DFT results

## NaLaTiReO6 in P21
HSE06 results
calculated minimum vertical gap between the valence and conduction bands: 1.70 eV
ρ: 6.89 g/cm³

## Li3TlO2 in P-3m1
r2SCANh results
mean atomic volume: 11.8 Å^3/atom

## CuCaLiF$_{6}$ in P$\bar{3}$1c
r2SCAN results
remark: the magnetic order is undecided
net magnetic moment μ: 0.22 Bohr magnetons per atom

## ordered W$_{0.75}$Mo$_{0.25}$Si$_{2}$ in P4/mmm
r2SCAN results
mean atomic volume: 13.4 Å^3/atom

## ordered Na$_{0.5}$Li$_{0.5}$AgS in P$\bar{4}$m2
r2SCAN+rVV10 results
proportion of sulfur p states at the valence band edge: 67 %
VB-edge orbital contribution from Ag(d): 30 %

## PtTaSi in P$\bar{6}$2m
PBE results
formation energy per atom: -0.67 eV per atom

## ordered Cs$_{0.5}$Na$_{0.5}$Sn in P2$_{1}$/c
r2SCAN results
ρ: 3.79 g/cm³
energy relative to competing phases: 32 meV atom⁻¹
cohesive energy of the solid: 2.40 eV per atom

## AlTl$_{2}$RbF$_{6}$ in Immm
r2SCAN results
mean atomic volume: 18.0 Å^3/atom

## VCrO$_{2}$F in Cc
HSE06 results
calculated E$_{gap}$: 0.52 eV

## MnZnCs$_{2}$F$_{6}$ in P4/mmm
r2SCAN results
formation energy per atom: -2.87 eV per atom

## PtCo$_{2}$Nb in I$\bar{4}$m2
r2SCAN+rVV10 results
formation energy per atom: -0.31 eV per atom

## PbLaCa$_{2}$N in P4/mmm
PBE results
net magnetic moment μ: 0.00 Bohr magnetons per atom

## ZrThCl$_{8}$ in I$\bar{4}$m2
r2SCAN+rVV10 results
mean atomic volume: 24.8 Å^3/atom

## CrNiKF$_{6}$ in F$\bar{4}$3m, element: Cr
r2SCAN+U+V results
mean Hubbard parameter U from r2SCAN linear-response calculations: 5.51 eV
r2SCAN linear-response inter-site V averaged over the ligands: 1.79 eV

## Pt$_{2}$RbSe$_{3}$ in R$\bar{3}$m
PBE results
ρ: 6.04 g/cm³
energy relative to competing phases: 60 meV atom⁻¹
cohesive energy of the solid: 3.88 eV per atom

## Ga2Te3 in Cc
r2SCAN+D4 results
mean atomic volume: 31.4 Å^3/atom

## MnCoNd$_{2}$O$_{6}$ in P2$_{1}$/c
r2SCAN+U results
ρ: 7.13 g/cm³
energy relative to competing phases: -68 meV atom⁻¹

## RbMgP in P63/mmc
PBE results
ρ: 2.55 g/cm³
cohesive energy of the solid: 2.42 eV per atom

## KMn$_{2}$CN$_{3}$ in P4/mmm
r2SCAN results
largest site-resolved magnetic moment: 3.76 μB
saturation magnetization: 0.00 T
energy change from FM to the most stable non-FM ordering: -283 meV per magnetic atom

## PbHgCl4 in I41/a
HSE06+D3 results
net magnetic moment μ: 0.00 Bohr magnetons per atom

## Pb$_{3}$TlSrCs$_{3}$ in Cmc2$_{1}$
HSE06 results
calculated minimum vertical gap between the valence and conduction bands: 0.93 eV

## post-perovskite Mn2O3 in Cmcm
r2SCAN+U+rVV10 results
net magnetic moment μ: 0.00 Bohr magnetons per atom

## ordered Rb$_{0.2}$Na$_{0.2}$Li$_{0.6}$Br in P2$_{1}$
PBE results
formation energy per atom: -1.59 eV per atom

## WEuCa$_{2}$O$_{6}$ in R3
r2SCAN results
B$_{0}$: 123 GPa